compound  case  functional  WF [eV]
LaSc2Al3  (110) slab, about 12 Å thick (on the ordered crystal's own axes), with In for the outermost Al  DFT-HSE06  3.63